Simulation summary

Mg_4 cluster on α-cristobalite SiO2(101) with 4.9 single silanols per nm², most stable structure located, not reacted with the substrate
functional: HSE06+D3(BJ)//r2SCAN+rVV10
remark: the same calculation in r2SCAN+rVV10 missed its lab check
binding energy per atom against isolated adatoms (positive if bound): 0.32 eV
binding energy per atom against free atoms (positive if bound): 0.63 eV
energy to split into adsorbed clusters of 2 and 2 atoms: 1.02 eV

tantalum cluster (n = 3) on a bare NiAl(110) substrate, most stable structure located, not reacted with the substrate
functional: r2SCAN+rVV10
remark: this method missed its lab check
binding energy per atom against isolated adatoms (positive if bound): 0.96 eV
energy to detach one atom as an isolated adatom: 2.10 eV
energy per atom relative to the bulk metal: 2.04 eV
binding energy per atom against free atoms (positive if bound): 6.26 eV

2-atom Ag cluster on hydroxylated monoclinic HfO2(-111), with 2.3 terminal OH and 2.3 bridging OH per nm², most stable structure located, not reacted with the substrate
functional: r2SCAN+rVV10
remark: this method missed its lab check
binding energy per atom against isolated adatoms (positive if bound): 0.92 eV
energy to detach one atom as an isolated adatom: 1.83 eV
energy per atom relative to the bulk metal: 1.38 eV
binding energy per atom against free atoms (positive if bound): 1.79 eV

a 2-atom Pd cluster on Al(111), lowest form found, unreacted with the surface
functional: RPBE
remark: the same calculation in r2SCAN+rVV10 missed its lab check
binding energy per atom against isolated adatoms (positive if bound): 0.04 eV
energy to detach one atom as an isolated adatom: 0.07 eV
binding energy per atom against free atoms (positive if bound): 3.74 eV

Pd_6 cluster on the clean distorted cubic TaN(100) surface, most stable structure located, not reacted with the substrate
functional: PBEsol
remark: the same calculation in r2SCAN+rVV10 missed its lab check; rests on an intact structure that is metastable against reacting with the surface; a soft, vacancy-free slab, unlike the real crystal
binding energy per atom against isolated adatoms (positive if bound): 0.60 eV
energy to detach one atom as an isolated adatom: 0.91 eV
energy per atom relative to the bulk metal: 0.50 eV
binding energy per atom against free atoms (positive if bound): 3.95 eV
energy to split into adsorbed clusters of 4 and 2 atoms: 1.13 eV
energy to split into adsorbed clusters of 3 and 3 atoms: 1.39 eV

Sb_3 supported on hydroxylated α-Al2O3 (0001) with 15.3 bridging OH/nm², most stable structure located, not reacted with the substrate
functional: PBEsol
remark: the same calculation in r2SCAN+rVV10 missed its lab check; the flat form isn't level
binding energy per atom against isolated adatoms (positive if bound): 1.69 eV
energy to detach one atom as an isolated adatom: 2.35 eV
binding energy per atom against free atoms (positive if bound): 2.29 eV

niobium cluster (n = 4) on a bare GaAs(110) substrate, most stable structure located, not reacted with the substrate
functional: r2SCAN+rVV10
remark: this method missed its lab check; a much lower form counts as reacted only by a slightly stretched bond; a larger cell may hold a lower, longer shape; rests on an intact structure that is metastable against reacting with the surface; the flat form isn't level
binding energy per atom against isolated adatoms (positive if bound): 0.85 eV
energy per atom relative to the bulk metal: 1.64 eV
binding energy per atom against free atoms (positive if bound): 5.12 eV
energy to split into adsorbed clusters of 2 and 2 atoms: 1.41 eV

3-atom Pd cluster on H-covered Si(100)-(2×1), each dimer atom bearing one H, best structure found, including reacted configurations
functional: r2SCAN+rVV10
remark: this method missed its lab check; an atom lies within the surface; it reacts with the surface, and a lower structure may well be missing
binding energy per atom against isolated adatoms (positive if bound): 0.02 eV
binding energy per atom against free atoms (positive if bound): 4.09 eV

Pd_3 on Mo(110)-(2×1)-O (0.5 ML, threefold hollow sites), best structure found, including reacted configurations
functional: RPBE
remark: the same calculation in r2SCAN+rVV10 missed its lab check; it reacts with the surface, and a lower structure may well be missing
binding energy per atom against isolated adatoms (positive if bound): 0.28 eV
binding energy per atom against free atoms (positive if bound): 3.08 eV

tin cluster (n = 4) on a bare ZrN(100) substrate, most stable structure located, not reacted with the substrate
functional: r2SCAN+rVV10
remark: this method missed its lab check
binding energy per atom against isolated adatoms (positive if bound): -0.22 eV
energy to detach one atom as an isolated adatom: -0.33 eV
binding energy per atom against free atoms (positive if bound): 3.67 eV
energy to split into adsorbed clusters of 2 and 2 atoms: -0.25 eV

2-atom Pd nanocluster on a single-layer 1T-HfS2 nanosheet, most stable structure located, not reacted with the substrate
functional: PBEsol
remark: the same calculation in r2SCAN+rVV10 missed its lab check; rests on an intact structure that is metastable against reacting with the surface
binding energy per atom against isolated adatoms (positive if bound): -0.38 eV
energy to detach one atom as an isolated adatom: -0.77 eV
energy per atom relative to the bulk metal: 0.79 eV
binding energy per atom against free atoms (positive if bound): 3.66 eV

iron cluster (n = 6) on a bare TaC(100) substrate, most stable structure located, not reacted with the substrate
functional: r2SCAN+rVV10
remark: this method missed its lab check; a larger cell may hold a lower, longer shape
binding energy per atom against isolated adatoms (positive if bound): 0.74 eV
energy to detach one atom as an isolated adatom: 0.80 eV
energy per atom relative to the bulk metal: 0.95 eV
binding energy per atom against free atoms (positive if bound): 3.93 eV
energy to split into adsorbed clusters of 4 and 2 atoms: 0.87 eV
energy to split into adsorbed clusters of 3 and 3 atoms: 1.53 eV

4-atom Ni nanocluster on a single-layer 1T-PtSe2 nanosheet, most stable structure located, not reacted with the substrate
functional: r2SCAN+rVV10
remark: this method missed its lab check; rests on an intact structure that is metastable against reacting with the surface
binding energy per atom against isolated adatoms (positive if bound): 0.32 eV
energy to detach one atom as an isolated adatom: 0.69 eV
energy per atom relative to the bulk metal: 1.82 eV
binding energy per atom against free atoms (positive if bound): 3.03 eV
energy to split into adsorbed clusters of 2 and 2 atoms: 1.20 eV

niobium cluster (n = 2) on a bare RuO2(110) substrate, best structure found, including reacted configurations
functional: RPBE
remark: the same calculation in r2SCAN+rVV10 missed its lab check; it reacts with the surface, and a lower structure may well be missing; the slab's magnetism may be an artefact
binding energy per atom against isolated adatoms (positive if bound): -0.01 eV
energy per atom relative to the bulk metal: -2.65 eV
binding energy per atom against free atoms (positive if bound): 9.04 eV

a 2-atom Co cluster on bare C54-TiSi2(001), lowest form found, including any reaction with the surface
functional: RPBE
remark: the same calculation in r2SCAN+rVV10 missed its lab check; may include a change of the surface itself; it reacts with the surface, and a lower structure may well be missing; the thin slab distorts; the surface is metastable, as it has a lower form
binding energy per atom against isolated adatoms (positive if bound): 0.11 eV
energy per atom relative to the bulk metal: -0.42 eV
binding energy per atom against free atoms (positive if bound): 4.77 eV

Nb_4/ML-MoTe2 (ML = monolayer), most stable structure located, not reacted with the substrate
functional: PBEsol
remark: the same calculation in r2SCAN+rVV10 missed its lab check; rests on an intact structure that is metastable against reacting with the surface
binding energy per atom against isolated adatoms (positive if bound): 2.22 eV
energy to detach one atom as an isolated adatom: 3.05 eV
energy to split into adsorbed clusters of 2 and 2 atoms: 4.29 eV